phonons alone in r²SCAN, at 300 K run on AlMoZr (Amm2) finished: electron MFP at 300 K (r²SCAN, incl. SOC correction if any) = 2.2 nm, electron-phonon resistivity ρe-ph at T = 300 K = 113.00 μΩ cm
a fit to the RPA's screening (on r²SCAN's bands) run on Hg2SnS4 (I-42m) finished: range-separation parameter μ = 1.22 Å⁻¹